Simulation summary

YRh3Al2 (P6/mmm) by PET-OMat-S (machine-learned potential) => shear modulus (Hill average) 76.00 GPa, Young's modulus (Hill average) 193.5 GPa, elastic constant C11 238.0 GPa, elastic constant C12 75.38 GPa, elastic constant C13 98.53 GPa, elastic constant C33 261.3 GPa
Ca4Bi2O (I4/mmm), +4.5% shear strain between [100] and [001] by LDA (VWN) => calculated smallest direct gap 1.042 eV